Calculated properties

1. NiAgAl2 (space group P4/mmm), neutral Ni-on-Al antisite, 32-atom cell: r²SCAN average outward breathing displacement of the defect's nearest neighbours -0.028 Å, maximum atomic displacement in the host lattice 0.150 Å